Computed values

According to DFT (PBEsol), ZrTiO4 (space group I-4m2) has an atomic volume of 13 Å³ per atom.
According to DFT (PBEsol), In2BP2As (space group P3m1) has an electronic DOS in a window of about ±0.2 eV centered on the Fermi energy of 0.084 states/eV per atom, a Voigt–Reuss–Hill shear modulus of 24.36 GPa, a polycrystalline Young's modulus (Hill) of 65.69 GPa, an elastic stiffness coefficient c11 of 88.60 GPa, an elastic stiffness coefficient c12 of 61.03 GPa and an elastic stiffness coefficient c13 of 47.25 GPa.
At the DFT (PBEsol) level, Mn3Ni2AgP3 (space group Amm2) (ε_biax = +1.6% in the (001) plane) shows a largest Ag–ligand distance in the first coordination shell of 2.784 Å and an out-of-plane strain normal to (001) of -1.727 %.
According to RPBE, Ba2HfPbO6 (space group P4/mmm) (+2.4% strain along [001], no Poisson relaxation) has a theoretical E_gap of 0.2 eV.